First-principles data

Within SOGGA, Sr2Ca2Cd2As2SbP [Cm] is found to have a formation energy of -0.88 eV/atom.
tetragonal intermetallic Ti2Ru3PtAl2 [I-4m2] was studied in AM05, where its formation energy equals -0.87 eV/atom.
Within rVV10, rhombohedral CBiO3 [R-3m] is found to have a calculated band gap E_g of 1.57 eV.
Within CAM-B3LYP, trigonal Pb2GeSe2Te [P3m1] (remark: doubtful: it relaxed to a cell whose proportions differ from the given one's by over 8%) is found to have a mean atomic volume of 31.7 A^3/atom.
Sr2SnAgN [P4/mmm] was studied in PET-OMAD-S (machine-learned potential), where its G_VRH equals 28.44 GPa, its Young's modulus E in the Hill approximation equals 71.80 GPa, its elastic constant C11 equals 93.15 GPa, its elastic constant C12 equals 16.77 GPa, its elastic constant C13 equals 33.41 GPa and its elastic constant C33 equals 103.4 GPa.
solid hydrogen peroxide (HO) (pressurized to 4 GPa) was studied in HSE06+D3, where its calculated minimum direct energy gap equals 7.392 eV.
orthorhombic ordered Ga0.75Al0.25P0.25As0.75 [Pmm2] (ε_[010] = -1.5%, uniaxial) was studied in r2SCAN meta-GGA, where its strain energy per atom equals 2.038 meV atom⁻¹ and its stress along the uniaxial loading direction (positive for tension) equals -1.982 GPa.
orthorhombic B4P2AsSb [Amm2] (pressurized to 10 GPa) was studied in HSE12, where its calculated band gap E_g equals 1.43 eV.
trigonal NaIrS2 (sodium iridium sulfide) [P-3m1] was studied in r2SCAN meta-GGA, where its ρ_calc equals 6.458 g/cm^3, its average nearest-neighbour interatomic distance equals 2.523 Å, its lattice parameter a equals 3.643 Å, its lattice parameter c equals 6.248 Å and its mean distance d_avg of the 8 nearest atoms from the Na site equals 2.935 Å.
B2PSb [R3m] (at 12 GPa) was studied in r2SCAN meta-GGA (remark: without LO-TO splitting), where its highest phonon wavenumber at q = 0 (without LO–TO splitting) equals 841 1/cm.
NbRh3Al2 [P4/mmm] was studied in RPA@r2SCAN, where its formation energy equals -0.91 eV/atom.
tetragonal Mn2GeTe4 [I-42m] was studied in SevenNet-l3i5 (machine-learned potential) (remark: doubtful: it relaxed to a cell whose proportions differ from the given one's by over 8%), where its lowest optical phonon frequency at Γ (imaginary shown as negative) equals 47.63 1/cm.
cubic NaCdIrH6 (sodium cadmium iridium hydride) [F-43m] was studied in N12 (remark: without LO-TO splitting), where its highest phonon wavenumber at q = 0 (without LO–TO splitting) equals 2115 1/cm.
trigonal MgCdZnO3 (magnesium cadmium zinc oxide) [P-3m1] (uniaxial strain ∥ [0001]: -3%, transverse dimensions constant) was studied in r2SCAN-L, where its strain energy per atom equals 9.346 meV atom⁻¹ and its stress along the uniaxial loading direction (positive for tension) equals -8.822 GPa.
trigonal ordered Sn0.0625Ge0.75Si0.1875 [P3m1] ((0001) biaxial strain, ε = +3%) was studied in GGA-PBEsol, where its lowest optical phonon frequency at Γ (imaginary shown as negative) equals 31.32 1/cm.
Within GGA-PBEsol, cubic intermetallic Sr2Pd [Fm-3m] is found to have a mean atomic volume of 33.1 A^3/atom.